DFT results

At the rVV10 level, a sheet of NiSe2 (P-3m1) (5 layers) shows a density of states within about 0.2 eV of the Fermi energy of 0.490 states/eV per atom. At the HSE level, hexagonal VCoSi (P63mc, No. 186) shows a density of states within about 0.2 eV of the Fermi energy of 0.160 states/eV per atom. At the r²SCAN level, cubic Nb3Au (Pm-3n, No. 223) shows a density of states within about 0.4 eV of the Fermi energy of 1.146 states/eV per atom. According to r²SCAN, V_Al× in cubic Hf3Au2Al (Fd-3m, No. 227) (24-atom cell) has a mean outward displacement of first-shell atoms from the defect site of -0.058 Å and a largest host-atom relaxation distance of 0.058 Å.